Computed values

Formula & Theory & Energy relative to the initial configuration [eV] \\
\hline
Si: the Si(001) surface with 2 C and 1 O added, structure 4b5051 & PBEsol & -1.85 \\